Formula  Symmetry  Theory  Result
Sc3CoZn2  P4/mmm  BEEF-vdW  average DOS within approximately ±0.2 eV of the Fermi level 0.718 states/eV per atom; spin polarization around the Fermi energy 3.75 %; maximum site-projected spin moment 0.777 Bohr magnetons
Au8Ge  I4/mmm  PET-OMat-S (machine-learned potential)  minimum optical phonon frequency ω$_{min}$ at the Γ point (imaginary modes negative) 33.06 cm^-1